DFT results

With OFR2, we obtain for Nb$_4$Mn$_4$Ru$_4$AlGa$_3$ (P-43m, cubic) (remark: doubtful: it includes the strain energy of another functional's geometry) an excess enthalpy over a mechanical mixture of F-43m NbMnRuGa and F-43m NbMnRuAl of -1.386 meV per atom.